- zirconium at the coincidence-lattice interface of rhodium (111) with the tantalum-terminated (0001) face of WC-type TaN, energetically preferred site, 1.00 nm² of interface per solute atom, 16:13 surface cells matched at 13.9°, mismatch strain of 1.5% and 1.5% taken up by TaN: r²SCAN (remark: an idealized interface, with no sites tried inside the TaN) d_min(Zr-Rh) at the Zr solute 2.67 Å, Bader partial charge of the Zr impurity atom 1.71 e, Hirshfeld magnetic moment of the zirconium solute 0.00 Bohr magnetons, site volume of the Zr solute from Voronoi tessellation 14.6 Å^3